Simulation summary

- InGaZnO₄ in the amorphous state, In atom (bonded to 5 O; 3.58 Å from the defect) at an O vacancy holding one H (charge -1; as H on metal; the missing O was bonded to 2 In and 1 Ga; nearest metals Ga at 2.1 Å, Ga at 2.3 Å, In at 2.6 Å, In at 2.8 Å and In at 3.5 Å): r2SCAN (remark: not checked against measurements; a learned potential made the glass; it may ionize in a larger cell; metals trap two of the electrons, and in HSE06 such forms are almost never as stable as charge +1; without the cell's charged background, about 0.2 eV higher per unit of positive charge; with the core hole its sign may differ) ΔE_B(In 1s, initial state) with respect to the pristine-film In average 0.14 eV, change in the atom's initial-state In 1s binding energy on introducing the defect -0.06 eV